DFT results

Q: What does PBEsol give for ReRh2 (Immm)?
A: The compression modulus is 339 GPa.

Q: What does vdW-DF3-opt2 give for InSc₃O (Pm3̄m, cubic)?
A: The average volume per atom is 17.1 Å3/atom.